{"formula": "ordered BeSnAs1.5P0.5", "sg": "C2", "xc": "HSE06", "calculated Eg (direct) [eV]": 1.54}
{"formula": "scheelite-type hafnium orthosilicate", "xc": "HSE06", "calculated Eg (direct) [eV]": 6.89}
{"formula": "Sr3SnI2 (strontium tin iodide)", "sg": "C2/m", "xc": "HSE06", "calculated Eg (direct) [eV]": 0.90}
{"formula": "MgPt3O6", "sg": "R3", "xc": "HSE06", "calculated Eg (direct) [eV]": 2.16, "density [g/cm^3]": 10.32, "formation energy with respect to competing phases [meV/atom]": 276}
{"formula": "ordered Zr0.8Ti0.2O", "sg": "P31m", "xc": "r²SCAN+U", "calculated Eg (direct) [eV]": 0.34}
{"formula": "Y5Mo2O12", "sg": "C2", "xc": "r²SCAN+U", "calculated Eg (direct) [eV]": 1.25}
{"formula": "Ba2Zn2ClF7", "sg": "P21/m", "xc": "r2SCAN", "calculated Eg (direct) [eV]": 5.24}
{"formula": "ZnI3 (zinc iodide)", "sg": "C2", "xc": "r²SCANh", "calculated Eg (direct) [eV]": 2.87, "calculated band-gap energy (incl. SOC) [eV]": 2.60, "density [g/cm^3]": 4.34, "formation energy with respect to competing phases [meV/atom]": 6}
{"formula": "W15Te6Se10S14", "sg": "Cm", "xc": "HSE06+D3", "calculated Eg (direct) [eV]": 1.59, "calculated band-gap energy (incl. SOC) [eV]": 0.89, "density [g/cm^3]": 9.28, "formation energy with respect to competing phases [meV/atom]": 16}
{"formula": "ordered AlSb0.25As0.75", "sg": "Pmn21", "xc": "HSE06", "calculated Eg (direct) [eV]": 2.01}
{"formula": "ordered KTa0.5Nb0.5O2", "sg": "P-6m2", "xc": "HSE06", "calculated Eg (direct) [eV]": 2.06}
{"formula": "sulvanite-type copper vanadium selenide", "xc": "HSE06", "calculated Eg (direct) [eV]": 2.00, "calculated band-gap energy (incl. SOC) [eV]": 1.68}